First-principles data

* unsupported 6-cation-layer (111) slab cleaved from ferroelectric o-ZrO2 (Pca21), c-polarized, +P face with 1 extra OH⁻ and −P face with 1 extra H⁺, doped 2 La for Zr with 1 O vacancy per 46 Å² cell, dopants at the +P surface: PBEsol on r2SCAN+rVV10 geometries (remark: not checked against measurements; sensitive to the arrangement of H) change in the vacuum level difference across the slab relative to the undoped slab (positively polarised face minus negatively polarised face) -1.17 eV
* the reaction cyclo[C(O)CCH2CHCCCH2CH2]* + O* → cyclo[C(O)CCHCHCCCH2CH2]* + OH* on Ir(100): optB88-vdW//rev-vdW-DF2 (remark: the same calculation in rev-vdW-DF2 missed its lab check) activation energy E_a (reference: reactants adsorbed separately) 1.40 eV
* amorphous In-Ga-Zn oxide (In:Ga:Zn = 2:1:3), In atom (bonded to 5 O; 2.70 Å from the defect) at interstitial H (charge -1; as a hydroxyl; nearest metals Zn at 2.1 Å, Zn at 2.3 Å, Zn at 2.4 Å, In at 2.5 Å and In at 2.7 Å): HSE06 on r2SCAN geometries (remark: such values missed their lab check, which had only other elements; a learned potential made the glass; the structure isn't a minimum in HSE06; metals trap two of the electrons, and in HSE06 such forms are almost never as stable as charge +1; includes a lasting rearrangement of the glass) ¹¹⁵In quadrupole coupling C_Q (eQV_zz/h) 144 MHz
* (V_N + 2H) defect near the interface of Al2SiO5 with the GaN(0001) substrate, Ga-face GaN(0001)/Al2SiO5, interface no. 1, 1.5 Å on the GaN side: DFT-HSE06 (remark: one site in one model; the defect moves or rebonds away from this site; includes a wider rearrangement of the stack; not checked against measurements) passivation reaction energy E_r (products minus reactants) using H2 molecules as the reference, with the Fermi level halfway between the GaN band edges 1.19 eV
* O on the N site at the (10-11) twin boundary in WC-type TaN, areal solute density 1/0.90 nm⁻²: RPBE (remark: not checked against measurements) ΔW_sep per solute atom (Rice-Wang), solute at the most stable site of either fracture surface, negative for embrittlement -1.35 eV
* ZB GaAs, Zr at the Ga position, charge 0, spin 1/2, about D2 symmetry, nucleus: As with 4 Ga at 2.44 to 2.46 Å, 6.2 Å from the atom with the most spin, mean of 4 alike: PBEsol on HSE06 geometries ⁷⁵As nuclear quadrupole coupling constant -3.82 MHz, atomic spin population (Voronoi partitioning) 0.003 electrons
* gaseous Zr(NH2)2(NMe2)2, name: diamidobis(dimethylamido)zirconium: binary-encounter-Bethe (BEB) theory on G0W0 levels//ωB97X-D3(BJ) (remark: not checked against measurements) total electron impact ionisation cross-section at 70 eV 29.1 Å², total electron impact ionisation cross-section at 100 eV 28.2 Å², total electron impact ionisation cross-section at 200 eV 22.3 Å², total electron impact ionisation cross-section at 500 eV 13.0 Å², total electron impact ionisation cross-section at 1000 eV 7.90 Å²
* quartz (SiO2) in P3_221, complex of a vacant O site and C at the O position, spin-polarized, total moment 2 μB at charge state 0 and 1 μB at charge state -1: DD-r2SCAN (remark: the spin is unsure; such values missed their lab check) FWHM at 0 K of the luminescence from electron capture by a centre of charge 0 0.71 eV, FWHM at 0 K of the luminescence from hole capture by a centre of charge -1 0.72 eV